rev-vdW-DF2 run on the reaction CH3C(CH2)CHC(CH3)CH2O* → dmpd* + O* on Ru(10-11), dmpd: 2,4-dimethylpentadienyl finished: C-O distance in the transition state (breaking bond) = 1.85 Å, magnitude of the transition state's imaginary frequency (rigid slab) = 418 cm-1, net Bader charge on the adsorbate in the transition state = -1.02 e, zero-point correction to the forward barrier = -0.05 eV
r2SCAN+rVV10 run on polar Pca2₁ phase of HfO2 with 3.12 cat.% In and 3.12 cat.% Ta, mechanically free, single SQS configuration Hf30InTaO64, uniform polarization flip, spacer layers turn polar and polar layers turn into spacers finished: volume per cation site (at the transition state) = 35.16 Å³, computed band gap (at the transition state) = 4.70 eV
rev-vdW-DF2 run on adsorbed IrH(PF3)2 on the Si-terminated (011) facet of IrSi (axes chosen so that b < a < c) finished: net Bader charge on the adsorbate = -0.79 e, work function change on adsorption (one adsorbate per 1.57 nm²) = 0.17 eV, highest harmonic wavenumber of the adsorbate = 1504 cm-1
transition-state theory on rev-vdW-DF2//r2SCAN+rVV10 run on OH-terminated amorphous SiO2 (4.1 OH/nm²), reaction O-SiH2(NHtBu)* + H2O → O-SiH2(OH)* + tBuNH2 (co-reactant's ligand exchange; following O-H* + SiH2(NHtBu)2 → O-SiH2(NHtBu)* + tBuNH2; the grafted Si is bonded to one O of the surface), 1.45 nm² surface cell (remark: r2SCAN+rVV10 missed its lab check on barriers; a higher saddle may lie on the way; one patch of a glass that a learned potential made) finished: log10 of the rate constant of crossing the barrier in s⁻¹ (from the adsorbed state, 400 °C) = 11.8
r2SCAN+rVV10 run on one Rh atom on free-standing monolayer 1H-WS2 with a vacancy of one W and all its six S neighbours (remark: not checked against measurements; the empty opening is metastable; the atom falls into the opening, which then holds it; leaving the opening costs more) finished: barrier to pass through the sheet from where it lands = 0.00 eV
r2SCAN-D4//ωB97X-D3(BJ) run on e + NCO → O + CN+ + 2e (dissociative ionization, gas phase), parent molecule: the neutral radical of the isocyanato ligand (remark: not checked against measurements) finished: thermochemical threshold energy at 0 K = 20.12 eV
harmonic transition-state theory on RPBE//rev-vdW-DF2 run on surface reaction BF_ads + H_ads → HF_ads + B_ads on Rh(111) finished: log10 of the forward rate constant in s⁻¹ (200 °C, per site at unit coverages) = -12.7, log10 of the forward rate constant in s⁻¹ (300 °C, per site at unit coverages) = -8.1, log10 of the forward rate constant in s⁻¹ (400 °C, per site at unit coverages) = -4.9, log10 of the backward rate constant in s⁻¹ (300 °C, per site at unit coverages) = 8.6
r2SCAN+rVV10 run on Ca-doped rocksalt Al0.75Sc0.25N with 18.8% cation substitution and charge-compensating vacancies on 6.25% of the nitrogen sites, cell and ions relaxed to zero stress, single Al27Sc12Ca9N45 SQS cell (remark: not checked against measurements) finished: lattice constant a = 4.422 Å
RPBE//r2SCAN+rVV10 run on amorphous Al2O3 with 7.2×10¹⁴ F atoms/cm², reaction Al* + 3 F* + 2 PMe3(g) → Al vacancy + AlF3(PMe3)2(g) at a top Al atom (originally bonded to 2 O and 2 F), 1.11 nm² surface cell (remark: not checked against measurements; one patch of a glass that a learned potential made; the surface is metastable, as it has a lower form) finished: overall reaction energy per atom removed = 0.15 eV
r2SCAN ΔSCF on r2SCAN+rVV10 geometries run on bare Si(100) slab with p(2×2) dimer buckling, C atom (in C4H13N2Si; bonded to 3 H and N; C-N 1.49 Å; one of 3 alike) of reacted SiH(NMe2)3 (split into C4H13N2Si (on Si) and C2H6N (on Si)), adsorbate coverage of 0.85 per nm² (remark: not checked against measurements; other products may be lower) finished: core-level C 1s binding-energy shift (relative to C bonded to 3 H and N in gaseous SiH(NMe2)3) = 0.35 eV, initial-state part of the C 1s shift (relative to C bonded to 3 H and N in gaseous SiH(NMe2)3) = 2.11 eV, final-state (screening) part of the C 1s shift (relative to C bonded to 3 H and N in gaseous SiH(NMe2)3) = -1.76 eV
DD-RSH-CAM run on diamond (carbon), F_C (remark: a charge may not be stable; a further charge may be stable) finished: lowest stable charge = -1 e
HSE06 on r2SCAN geometries run on non-crystalline Ga2O3, Ga atom (bonded to 5 O at 1.84 to 2.06 Å), melt-quench model no. 1, without defects (remark: such values missed their lab check; a learned potential made the glass) finished: quadrupole coupling C_Q of ⁷¹Ga = 14.6 MHz